Computed values

Compound  Case  Functional  Remark  Result
InGaZnO$_4$ (space group R3m) doped with 1.4×10²¹ cm⁻³ Lu on 11.1% of the In sites  Ga and Zn on separate crystal planes, periodically arranged neutral dopants, cell fixed to the undoped r2SCAN one, spin-orbit interaction omitted  HSE06 on r²SCAN geometries  not checked against measurements  host-band free-carrier count per dopant 0.00; calculated band gap of the pristine host 2.995 eV; calculated E$_g$ between filled and empty bands (doped supercell, sampled k-points) 3.122 eV
polar orthorhombic (Pca21) Hf0.5Zr0.5O2 with Al on 12.5% of the cation sites, Ge on 6.25% of the cation sites and compensating vacancies on 3.12% of the O sites  stress-free, one quasi-random Hf13Zr13Al4Ge2O62 cell  r²SCAN+rVV10  the polar phase is strongly distorted  mean Born dynamical charge of Al 3.27 e; mean Born dynamical charge of Hf 5.13 e; mean Born dynamical charge of Zr 5.22 e; mean Born dynamical charge of Ge 4.33 e; mean Born dynamical charge of O -2.52 e